compound  space group  system  theory  result
hexagonal germanium oxide(0001) surface  -  9.5 Å thick film  PBE0@PBE  VBM depth below vacuum 9.96 eV
aluminum orthotantalate (AlTaO₄)  Pbcn  neutral missing Ta atom, periodic cell with 48 atoms  PBEsol  net magnetic moment of the simulation cell (spin only) 5 μ_B; maximum atom-resolved spin moment 0.686 μ_B